SnSi3 in R3m, +1.5% uniaxial strain along [0001]
functional: PBEsol
a-axis lattice constant: 4.022 Å
length of lattice vector c: 20.16 Å
theoretical density: 3.581 g/cm3
mean nearest-neighbour (NN) spacing: 2.421 Å
shortest Si nearest-neighbour distance: 2.359 Å
longest Si–neighbour distance in the first coordination sphere: 2.619 Å

IrPtNi6Si8 in Pm
functional: PBEsol
formation energy from the elements: -0.63 eV/atom

monoclinic N2NbTi in C2/m, +0.75% [010] uniaxial strain
functional: PBEsol
computed bandgap energy: 0.00 eV

Ge5C7 in Pmm2
functional: PET-OMAD-S (machine-learned potential)
remark: without LO-TO splitting
highest optical phonon frequency at Γ: 952 cm⁻¹